Computed values

Sr3Mg2Al4 (C2/m), (010) surface, 4.8 Å film
functional: SevenNet-0 (machine-learned potential)
surface energy σ: 0.42 J/m2

tetragonal scheelite bismuth vanadium tetraoxide (I4_1/a), Ir substitutional on vanadium, 1/4 substitution
functional: DFT-r2SCAN
total spin magnetic moment of the cell: 2 μ_B

(100) orthorhombic Ca2MgNi2 surface (Immm), film thickness 8.3 Å
functional: OFR2
WF: 3.08 eV

CsCl-type PdAl, Bi substitutional on Pd, 1/16 substitution
functional: DFT-HSE06
N(E) within ~0.4 eV of EF: 0.235 states/eV per atom

cubic Rb3CrH6 (Fm-3m), Cs substitutional on Rb (12-fold site), 1/12 substitution
functional: DFT-r2SCAN
total spin magnetic moment of the cell: 12 μ_B
maximum spin magnetic moment on a single atom: 2.341 μ_B

YCuF6 (R-3), neutral Y-on-Cu antisite, 32-atom cell, from the pure elements
functional: DFT-r2SCAN
defect formation energy: -10.03 eV

rhombohedral BaScB2O6 (R-3)
functional: DFT-PBEsol
length of lattice vector a: 5.164 angstrom
unit-cell parameter c: 16.75 angstrom

tetragonal Ta5W3 (P4/mmm), Pb substitutional on Ta (site 3 of 3), 1/20 substitution
functional: MACE-MPA-0 (machine-learned potential)
substitution energy E_sub: 2.13 eV

monoclinic Li4MgCdCo2N4 (Pm)
functional: SOGGA
remark: not the ground state
formation energy: -0.10 eV/atom

monoclinic PbTi3O7 (P2_1/m), Ge substitutional on Pb, 1/4 substitution
functional: DFT-PBEsol
substitution energy E_sub: 0.45 eV

Pt2Si (I4/mmm)
functional: OFR2
N(E) within ~0.4 eV of EF: 0.266 states/eV per atom

L12 Fe3Ge, Pd substitutional on Ge, 1/8 substitution
functional: DFT-PBEsol
N(E) within ~0.4 eV of EF: 0.792 states/eV per atom
DOS spin polarization near EF: -37.85 %
maximum spin magnetic moment on a single atom: 2.280 μ_B

tetragonal Ca2MnPd9 (P4/mmm)
functional: DFT-r2SCAN
length of lattice vector a: 4.040 angstrom
unit-cell parameter c: 12.02 angstrom

rhombohedral tetraaluminium tricarbide (R-3m), Na substitutional on Al (1-fold site), with 6.25% sodium
functional: DFT-r2SCAN
remark: doubtful: the moment doesn't fit the electron count, so bands are partly filled on this k-mesh
total spin magnetic moment of the cell: 1.262 μ_B
maximum spin magnetic moment on a single atom: 0.465 μ_B

triclinic Ag2ZnSnS3Te (P1), Cl substitutional on Te, 1/5 substitution
functional: DFT-r2SCAN
remark: doubtful: two programs disagree under PBEsol
total spin magnetic moment of the cell: 0.961 μ_B

monoclinic Cs2Hg2Br2I3Cl (Pm)
functional: DFT-PBEsol
highest Γ-point phonon frequency of the simulation cell: 237.8 1/cm

In2GaAl5N8 (Cm), neutral Ga-on-In antisite (site 1 of 2), 32-atom cell
functional: r²SCAN+rVV10
theoretical largest gap near EF: 2.550 eV
theoretical energy gap between occupied and unoccupied states: 2.550 eV

(010) monoclinic Hf2S3 surface (C2/m), film thickness 21.2 Å
functional: SG4
theoretical band-gap energy: 0.00 eV

(100) tetragonal CaMnSb2 surface (P4/nmm), film thickness 6.4 Å
functional: DFT-r2SCAN
remark: not the ground state
N(E) within ~0.2 eV of EF: 0.496 states/eV per atom
DOS spin polarization near EF: 41.83 %
maximum spin magnetic moment on a single atom: 3.117 μ_B

NaMoF6 (Fm-3m), (001) surface, 8.4 Å film
functional: SOGGA
IP: 5.30 eV

monoclinic Y3Pt8Cu (Cm), neutral Cu-on-Pt antisite defect (site 1 of 4), supercell of 36 atoms
functional: DFT-HSE06
N(E) within ~0.4 eV of EF: 0.416 states/eV per atom

γ-lithium tetrathiophosphate, Sb substitutional on S (site 1 of 3), 1/16 substitution
functional: DFT-PBEsol
theoretical energy gap between occupied and unoccupied states: 0.522 eV

triclinic PdFe4Ni2 (P-1)
functional: PBEsol+DMFT
largest long-lived d-shell local moment in the paramagnetic state: 2.273 μ_B
highest instantaneous on-site magnetic moment of the d electrons: 2.622 μ_B

hexagonal Sc2CS (P6_3/mmc)
functional: HSE12s+SOC
N(E) within ~0.4 eV of EF: 0.014 states/eV per atom

orthorhombic Hf3Co2Ni2Si5 (Pmm2), neutral Si-on-Co antisite defect (next to 2 Hf and 6 Si), supercell of 24 atoms
functional: DFT-r2SCAN
N(E) within ~0.4 eV of EF: 0.212 states/eV per atom

PtAgF6 (P-31c)
functional: r²SCAN+SOC
remark: doubtful: it includes the strain energy of another functional's geometry
formation energy: -1.48 eV/atom

monoclinic RuFeIr3 (C2/m)
functional: DFT-r2SCAN
N(E) within ~0.2 eV of EF: 0.907 states/eV per atom
DOS spin polarization near EF: -3.90 %
maximum spin magnetic moment on a single atom: 2.891 μ_B

Ga6N2P3As (P3m1), neutral As vacancy, 48-atom cell
functional: DFT-r2SCAN
average outward relaxation of the first-neighbor shell around the defect: -0.127 angstrom
greatest distance moved by any host atom: 0.322 angstrom

(100) tetragonal Zr2FeSi2 surface (P4/mbm), film thickness 9.2 Å
functional: DFT-HSE06
remark: doubtful: it includes the strain energy of another functional's geometry
surface energy σ: 2.24 J/m2

cubic Mn2ZnGa (Fm-3m)
functional: PET-OMat-S (machine-learned potential)
remark: without LO-TO splitting
top zone-centre optical mode: 237 1/cm

rhombohedral KTaO3 (potassium metatantalate) (R-3), (10-11)-oriented surface, film thickness 13.6 Å
functional: PET-OMAD-S+D3(BJ) (machine-learned potential)
surface energy σ: 0.87 J/m2

orthorhombic H2I3 (Fdd2), S substitutional on I (site 1 of 2), 1/18 substitution
functional: PBEsol+D3(BJ)
remark: doubtful
N(E) within ~0.4 eV of EF: 0.476 states/eV per atom